formula; symmetry; theory; compression modulus [GPa]
NbW2Mo; Imm2, No. 44; PET-OMAD-S (machine-learned potential); 250
In8PN3As4; R3m; PET-OMAD-S (machine-learned potential); 69